HSE gives a pair made of Be substituting for B and Be substituting for B in hexagonal boron nitride (at the measured lattice, charge 0, spin 1, about C1 symmetry, nucleus: B with 3 N at 1.40 to 1.47 Å, 3.13 Å from the atom with the most spin) (remark: in a test radical the isotropic part was over 25% off the all-electron value) an A(¹¹B) principal value (smallest in magnitude) of -8.05 MHz, a boron-11 HFC principal value (second largest in magnitude) of -11.6 MHz, a principal ¹¹B hyperfine coupling constant with the largest absolute value of -15.2 MHz and a core-polarization correction to the ¹¹B Fermi-contact hyperfine coupling of 1.90 MHz.